Computed values

TM predicts that a (11-20) slab of rhombohedral RuTi<sub>4</sub> (R-3m) (8.8 Å film) (remark: doubtful: it includes the strain energy of another functional's geometry) has an E<sub>surf</sub> of 2.44 J m⁻².
r2SCAN predicts that the (10-10) surface of TiPt2Ga (P63/mmc) (7.3 Å film) has an E<sub>surf</sub> of 2.21 J m⁻².
r2SCAN gives the (100) surface of KMnSb (P4/nmm) (4.5 Å film) (remark: not the ground state; doubtful: it includes the strain energy of another functional's geometry) an E<sub>surf</sub> of 0.43 J m⁻².
r2SCAN+D3(BJ)-ATM predicts that a (100) slab of tetragonal AlO<sub>6</sub>TaZr (P4<sub>2</sub>nm) (7.0 Å film) has an E<sub>surf</sub> of 1.54 J m⁻².
PBEsol gives a (010) slab of orthorhombic GeNb<sub>2</sub>Ni<sub>2</sub>Si (Pmc2<sub>1</sub>) (21.3 Å film) an E<sub>surf</sub> of 2.59 J m⁻².
MACE-MPA-0 (machine-learned potential) predicts that the (10-10) surface of Sc3ZnAl3Si2 (P-62m) (5.8 Å film) has an E<sub>surf</sub> of 1.38 J m⁻².
HSE03 predicts that a (010) slab of monoclinic C<sub>3</sub>Mg<sub>2</sub> (C2/m) (14.0 Å film) (remark: doubtful: it includes the strain energy of another functional's geometry) has an E<sub>surf</sub> of 0.72 J m⁻².
BLYP gives a (110) slab of monoclinic CSi<sub>2</sub> (P2/m) (7.7 Å film) (remark: doubtful: it includes the strain energy of another functional's geometry) an E<sub>surf</sub> of 1.35 J m⁻².
CHGNet 0.3.0 (machine-learned potential) predicts that the (001) surface of Ti2Fe (I4/mmm) (9.4 Å film) has an E<sub>surf</sub> of 1.11 J m⁻².
vdW-DF-C09 predicts that a (11-20) slab of trigonal As<sub>2</sub>BaLaNi<sub>2</sub> (P-3m1) (8.2 Å film) (remark: doubtful: it includes the strain energy of another functional's geometry) has an E<sub>surf</sub> of 1.39 J m⁻².
PBEsol gives the (001) surface of CoSe2 (C2/m) (8.0 Å film) an E<sub>surf</sub> of 0.94 J m⁻².
PBEsol predicts that a (110) slab of tetragonal Mn<sub>3</sub>TaTi<sub>2</sub> (P4/mmm) (6.3 Å film) has an E<sub>surf</sub> of 2.89 J m⁻².
HSE06 gives a (100) slab of tetragonal LaMgPd<sub>2</sub>Zn (I-4m2) (6.0 Å film) (remark: doubtful: it includes the strain energy of another functional's geometry) an E<sub>surf</sub> of 1.05 J m⁻².
r2SCAN gives a (010) slab of orthorhombic CoFe<sub>2</sub>Pt<sub>3</sub> (Cmmm) (17.0 Å film) an E<sub>surf</sub> of 2.21 J m⁻².
optB86b-vdW predicts that a (110) slab of cubic AgInLaMg (F-43m) (12.9 Å film) (remark: doubtful: it includes the strain energy of another functional's geometry) has an E<sub>surf</sub> of 0.97 J m⁻².
PBEsol predicts that a (010) slab of orthorhombic AuCoNa<sub>2</sub>O<sub>4</sub> (Amm2) (5.4 Å film) (remark: not the ground state) has an E<sub>surf</sub> of 0.25 J m⁻².